Task: estimate the r2SCAN ΔSCF on r2SCAN+rVV10 geometries result for a C atom (bonded to H and 2 C, and to Ru of the surface; one of 2 alike) of intact adsorbed RuCp2 on clean RuAl(110) surface (adsorption density 1.00 nm⁻²) (remark: not checked against measurements; partly dissociated, with a bond stretched by over 18%; at best metastable, as a reacted form is lower).
Answer: work-function-corrected C 1s BE shift (adsorbate-free surface Φ added) relative to C bonded to H, 2 C and Ru in gas-phase Ru(C5H5)2 -1.46 eV, initial-state part of the C 1s shift (relative to C bonded to H, 2 C and Ru in gaseous RuCp2, after adding the adsorbate-free surface's work function) 1.17 eV and final-state (screening) part of the C 1s shift (relative to C bonded to H, 2 C and Ru in gaseous RuCp2, after adding the adsorbate-free surface's work function) -2.63 eV

Q: What does r2SCAN ΔSCF on r2SCAN+rVV10 geometries give for a C atom (bonded to 3 H and O; one of 3 alike) of intact adsorbed Si(nPr)(OMe)3 on hydroxylated monoclinic ZrO2(-111), with 4.5 bridging OH per nm² (coverage 0.75 per nm²) (remark: not checked against measurements; a bond of the surface opens)?
A: The core-level C 1s binding-energy shift (relative to C bonded to 3 H and O in gaseous Si(nPr)(OMe)3, a mean over 3 such atoms) is -0.47 eV, the initial-state part of the C 1s shift (relative to C bonded to 3 H and O in gaseous Si(nPr)(OMe)3, a mean over 3 such atoms) is 0.81 eV and the final-state (screening) part of the C 1s shift (relative to C bonded to 3 H and O in gaseous Si(nPr)(OMe)3, a mean over 3 such atoms) is -1.28 eV.

Task: estimate the PBEsol ΔSCF on r2SCAN+rVV10 geometries result for a C atom (in a molecule with no bond to the surface; bonded to 3 H and C; one of 3 alike) of intact adsorbed NEt3 on OH/H-terminated Si(100)-(2×1) (one of each per dimer, all OH on the same side of the dimer row) (adsorption density 0.85 nm⁻²) (remark: not checked against measurements; the surface is metastable, as it has a lower form).
Answer: core-level C 1s binding-energy shift (relative to C bonded to 3 H and C in gaseous NEt3) -0.70 eV

Task: estimate the RPBE ΔSCF on r2SCAN+rVV10 geometries result for a C atom (in C2H6ClSi; bonded to 3 H and Si; one of 2 alike) of reacted SiMe2Cl2 (split into C2H6ClSi (on Ti) and Cl (on Ti)) on bare TiN(100) (coverage 0.86 per nm²) (remark: not checked against measurements; other products may be lower; the hole is probably overscreened in this small cell).
Answer: core-level C 1s binding-energy shift (relative to C bonded to 3 H and Si in gaseous SiMe2Cl2, after adding the adsorbate-free surface's work function) -3.50 eV

Task: estimate the PBEsol ΔSCF on r2SCAN+rVV10 geometries result for a C atom (in a molecule with no bond to the surface; bonded to 3 H and Si; one of 3 alike) of intact adsorbed SiMe3(OEt) on α-cristobalite SiO2(101) with 4.9 single silanols per nm² (coverage 0.61 per nm²) (remark: not checked against measurements).
Answer: core-level C 1s binding-energy shift (relative to C bonded to 3 H and Si in gaseous SiMe3(OEt)) -0.12 eV

Task: estimate the r2SCAN ΔSCF on r2SCAN+rVV10 geometries result for a C atom (in C4H13N2OZr; bonded to 3 H and N; one of 4 alike) of the adsorbed product of the step O-Zr(NMe2)3* + H2O → O-Zr(NMe2)2(OH)* + HNMe2 (earlier: Zr(NMe2)4 binds at O-H and loses NMe2 as HNMe2) on amorphous InGaZnO4 with 6.9 OH per nm² (coverage 0.86 per nm²) (remark: not checked against measurements; one small patch, and a learned potential made the glass; the surface is metastable, as it has a lower form; the product may have lower forms).
Answer: ΔE_B C 1s relative to Zr(NMe2)4 in the gas phase, C with 3 H and N neighbours, averaged over 8 atoms -0.31 eV, initial-state part of the C 1s shift (relative to C bonded to 3 H and N in gaseous Zr(NMe2)4, a mean over 8 such atoms) 0.41 eV and ΔE_FS(C 1s) relative to C bonded to 3 H and N in gaseous Zr(NMe2)4, averaged over 8 such atoms -0.72 eV

Task: estimate the r2SCAN ΔSCF on r2SCAN+rVV10 geometries result for a C atom (bonded to 3 H and C) of intact adsorbed BuPO3H2 on bare (111)-oriented copper surface (adsorption density 0.67 nm⁻²) (remark: not checked against measurements).
Answer: core-level C 1s binding-energy shift (relative to C bonded to 3 H and C in gaseous BuPO3H2, after adding the adsorbate-free surface's work function) -1.25 eV, initial-state part of the C 1s shift (relative to C bonded to 3 H and C in gaseous BuPO3H2, after adding the adsorbate-free surface's work function) 0.53 eV and final-state (screening) part of the C 1s shift (relative to C bonded to 3 H and C in gaseous BuPO3H2, after adding the adsorbate-free surface's work function) -1.78 eV

Task: estimate the HSE06 ΔSCF on r2SCAN geometries result for a Fe substitutional in cubic diamond (C) (charge 0, atom: C with 3 C at 1.51 Å and 1 Fe at 1.74 Å, 1.7 Å from the defect) (remark: such values missed their lab check; one k-point can split like atoms by about 0.3 eV).
Answer: E_B(C 1s) − E_B(C 1s, perfect crystal) -1.42 eV

Task: estimate the CCSD(T) with a fixed core hole on r2SCAN+rVV10 geometries result for a C atom (bonded to 3 H and Al; one of 2 alike) of gaseous chlorodimethylaluminium (AlMe2Cl) (isolated molecule) (remark: its lab check passed, but lacked some of these elements).
Answer: ΔBE(C 1s) vs. gas-phase CH₄ (reference C bonded to 4 H) -0.98 eV

Q: What does HSE06 ΔSCF on r2SCAN+rVV10 geometries give for a C atom (bonded to 2 H, C and S) of intact adsorbed BuSH on bare Ge(100) p(2×2) surface with tilted dimers (adsorption density 0.78 nm⁻²) (remark: not checked against measurements; less sure, as electrons probably drifted into a level that the hole pulls down)?
A: The core-level C 1s binding-energy shift (relative to C bonded to 2 H, C and S in gaseous BuSH) is -0.90 eV.

Q: What does r2SCAN ΔSCF on r2SCAN+rVV10 geometries give for a C atom (in C4H10O3P; bonded to 2 H, C and P) of reacted BuPO3H2 (split into C4H10O3P (on Mo) and H (on O)) on Mo(110), with half a layer of O in threefold hollows (2×1) (coverage 0.55 per nm²) (remark: not checked against measurements; other products may be lower)?
A: The core-level C 1s binding-energy shift (relative to C bonded to 2 H, C and P in gaseous BuPO3H2, after adding the adsorbate-free surface's work function) is -0.49 eV, the initial-state part of the C 1s shift (relative to C bonded to 2 H, C and P in gaseous BuPO3H2, after adding the adsorbate-free surface's work function) is 1.05 eV and the final-state (screening) part of the C 1s shift (relative to C bonded to 2 H, C and P in gaseous BuPO3H2, after adding the adsorbate-free surface's work function) is -1.54 eV.

Q: What does PBEsol ΔSCF on r2SCAN+rVV10 geometries give for a C atom (in C4F3; bonded to C and F, and to O of the surface; C-C 1.34 Å, C-F 1.36 Å, C-surface O 1.26 Å) of reacted hexafluorobutadiene (split into 3 × F (on La) and C4F3 (on La and O)) on unfunctionalized (0001) face of hexagonal La₂O₃ (adsorption density 0.83 nm⁻²) (remark: not checked against measurements; other products may be lower; a little less sure, as it converged slowly)?
A: The C 1s core-level shift with respect to C bound to 2 F and another C in gaseous C₄F₆ is -2.36 eV.

Q: What does r2SCAN ΔSCF on r2SCAN+rVV10 geometries give for a C atom (in a molecule with no bond to the surface; bonded to 3 H and C; one of 2 alike) of intact adsorbed Ru(EtCp)2 on Ru(0001), with a full layer of H in fcc hollows (coverage 0.99 per nm²) (remark: not checked against measurements)?
A: The core-level C 1s binding-energy shift (relative to C bonded to 3 H and C in gaseous Ru(EtCp)2, after adding the adsorbate-free surface's work function) is -1.12 eV, the initial-state part of the C 1s shift (relative to C bonded to 3 H and C in gaseous Ru(EtCp)2, after adding the adsorbate-free surface's work function) is 0.27 eV and the final-state (screening) part of the C 1s shift (relative to C bonded to 3 H and C in gaseous Ru(EtCp)2, after adding the adsorbate-free surface's work function) is -1.39 eV.

Q: What does HSE06 ΔSCF on r2SCAN geometries give for the complex formed by a C substitutional on B and a C substitutional on N in zinc-blende BN (charge 0, atom: C with 1 C at 1.50 Å and 3 B at 1.58 Å, part of the defect) (remark: such values missed their lab check)?
A: The ΔE_B(C 1s) relative to C_N (q = -1) is 2.11 eV.

Task: estimate the HSE06 ΔSCF on r2SCAN+rVV10 geometries result for a C atom (bonded to H and 2 C, and to Si of the surface) of intact adsorbed RuCp2 on clean β-Si₃N₄(0001) surface (adsorption density 0.67 nm⁻²) (remark: not checked against measurements; the surface is metastable, as it has a lower form; partly dissociated, with a bond stretched by over 18%).
Answer: core-level C 1s binding-energy shift (relative to C bonded to H, 2 C and Ru in gaseous RuCp2) -0.51 eV

Q: What does RPBE ΔSCF on r2SCAN+rVV10 geometries give for a C atom (bonded to 3 H and C) of intact adsorbed acetic acid on bare (111)-oriented palladium surface (adsorption density 0.95 nm⁻²) (remark: not checked against measurements; the hole is probably overscreened in this small cell; a charge-transfer final state, so the main line may lie higher)?
A: The work-function-corrected C 1s BE shift (adsorbate-free surface Φ added) relative to C bonded to 3 H and C in gas-phase AcOH is -0.67 eV.

Q: What does r2SCAN ΔSCF on r2SCAN+rVV10 geometries give for a C atom (in C3H9Si; bonded to 3 H and Si; one of 3 alike) of reacted SiMe3Cl (split into C3H9Si (on O) and Cl (on Al)) on bare α-Al2O3(1-102) (coverage 0.82 per nm²) (remark: not checked against measurements; other products may be lower)?
A: The C 1s XPS chemical shift vs. C bonded to 3 H and one Si in gas-phase TMCS is -0.60 eV, the initial-state contribution to the C 1s core-level binding-energy shift relative to C bonded to 3 H and Si in gaseous SiMe3Cl is 0.41 eV and the ΔBE_FS(C 1s) vs. C bonded to 3 H and Si in gas-phase (CH3)3SiCl is -1.01 eV.

Task: estimate the HSE06 ΔSCF on r2SCAN+rVV10 geometries result for a C atom (bonded to H, 2 C and Mg; C-C 1.42 Å, C-Mg 2.31 Å; one of 5 alike) of intact adsorbed MgCp2 on fluorinated (1̄11) face of monoclinic-phase HfO₂ carrying 18.3 fluorine atoms per square nanometer (adsorption density 0.76 nm⁻²) (remark: not checked against measurements; the surface is metastable, as it has a lower form; partly dissociated, with a bond stretched by over 18%; a bond of the surface opens).
Answer: ΔE_B(C 1s) relative to C bound to H, 2 C and Mg in the free Mg(C5H5)2 molecule 0.72 eV

Q: What does PBEsol ΔSCF on r2SCAN+rVV10 geometries give for a C atom (in C2H6Al; bonded to 3 H and Al; one of 2 alike) of the adsorbed product of the step AlMe3 → AlMe2* + Me* on bare Ag(111) (coverage 0.87 per nm²) (remark: not checked against measurements; the product may have lower forms)?
A: The ΔBE(C 1s) vs. C bonded to 3 H and Al in AlMe3(g) (adsorbate-free surface work function added) is -1.70 eV.

Q: What does HSE06 ΔSCF on r2SCAN+rVV10 geometries give for a C atom (in C8H13Pt; bonded to H and 2 C; C-C 1.37 to 1.42 Å) of reacted Pt(MeCp)Me3 (split into C8H13Pt (on Ge and Si) and CH3 (on Si)) on (100)-oriented Si₀.₅Ge₀.₅ with a bare surface (tilted dimers, p(2×2) superstructure) (adsorption density 0.82 nm⁻²) (remark: not checked against measurements; one random arrangement of the alloy; other products may be lower; less sure, as electrons probably drifted into a level that the hole pulls down)?
A: The core-level C 1s binding-energy shift (relative to C bonded to H, 2 C and Pt in gaseous Pt(MeCp)Me3, C-C 1.43 Å, C-Pt 2.33 Å) is -0.66 eV.

Task: estimate the PBEsol ΔSCF on r2SCAN+rVV10 geometries result for a C atom (bonded to H, O and 2 C) of intact adsorbed iPrOH on bare (111)-oriented aluminum surface (adsorption density 0.91 nm⁻²) (remark: not checked against measurements; the hole is probably overscreened in this small cell).
Answer: core-level C 1s binding-energy shift (relative to C bonded to H, O and 2 C in gaseous iPrOH, after adding the adsorbate-free surface's work function) -0.85 eV

Q: What does PBEsol ΔSCF on r2SCAN+rVV10 geometries give for a C atom (in C5H14NSi; bonded to 2 H and N, and to 3 Ti of the surface) of reacted SiMe3(NMe2) (split into C5H14NSi (on Ti) and H (on Ti)) on bare (0001)-oriented titanium surface (adsorption density 0.84 nm⁻²) (remark: not checked against measurements; other products may be lower)?
A: The core-level C 1s binding-energy shift (relative to C bonded to 3 H and N in gaseous SiMe3(NMe2), after adding the adsorbate-free surface's work function) is -1.49 eV.

Task: estimate the PBEsol ΔSCF on r2SCAN+rVV10 geometries result for a C atom (in C6H16NSi; bonded to 3 H and C; one of 4 alike) of reacted SiH3(NiPr2) (split into C6H16NSi (on O) and H (on Zn)) on hydroxylated wurtzite ZnO(0001), with 5.6 bridging OH per nm² (coverage 0.92 per nm²) (remark: not checked against measurements; the slab has an unscreened polarization field; other products may be lower).
Answer: C 1s core-level shift with respect to C bound to 3 H and another C in gaseous SiH₃(NiPr₂) -1.88 eV

Q: What does r2SCAN ΔSCF on r2SCAN+rVV10 geometries give for a C atom (in C4H12N2Sn; bonded to 3 H and N; C-N 1.47 Å; one of 2 alike) of reacted Sn(NMe2)4 (split into C4H12N2Sn (on Al and N), C2H6N (on Al and N) and C2H6N (on Al)) on bare AlN(10-10) (coverage 0.59 per nm²) (remark: not checked against measurements; other products may be lower)?
A: The XPS chemical shift of C 1s relative to carbon bonded to 3 H and N in gaseous tetrakis(dimethylamino)tin is -0.67 eV, the ΔBE_initial(C 1s) vs. C bonded to 3 H and N in Sn(NMe2)4(g) is 0.52 eV and the final-state (screening) part of the C 1s shift relative to C bonded to 3 H and N in gaseous Sn(NMe2)4 is -1.19 eV.